DFT results

HSE06 predicts that Ag$_{2}$CuLu$_{3}$O$_{6}$ [No. 12] has a Cu–neighbour distance averaged over the 2 closest atoms of 1.872 Å and an Ag–neighbour distance averaged over the 2 closest atoms of 2.039 Å.